At the transition-state theory on r2SCAN+rVV10 level, the reaction O-H* + O-Nb(OEt)4* → (O)2Nb(OEt)3* + EtOH (later ligand exchange; following O-H* + Nb(OEt)5 → O-Nb(OEt)4* + EtOH; the grafted Nb is bonded to one O and one OH of the surface) on OH-terminated amorphous SiO2 (4.1 OH nm⁻²) (lateral cell size 1.45 nm²) (remark: this method missed its lab check on barriers; one patch of a glass that a learned potential made; the products lie above the transition state) shows a common logarithm of the barrier-crossing rate coefficient in s⁻¹ at 100 °C of 8.9, a common logarithm of the barrier-crossing rate coefficient in s⁻¹ at 200 °C of 9.6, a common logarithm of the barrier-crossing rate coefficient in s⁻¹ at 300 °C of 10.1 and a common logarithm of the barrier-crossing rate coefficient in s⁻¹ at 400 °C of 10.4.